PBEsol+DMFT predicts that orthorhombic Na2LiZr3Rh3Sn3 (Imm2) has a maximum dynamically screened moment of a d shell in the paramagnetic state of 0.029 μB and a maximum instantaneous local moment of a d shell of 1.189 μB. WC predicts that ZrSi (Fm-3m) (remark: doubtful: it includes the strain energy of another functional's geometry) has an energy relative to the Cmcm phase of 266.0 meV atom⁻¹.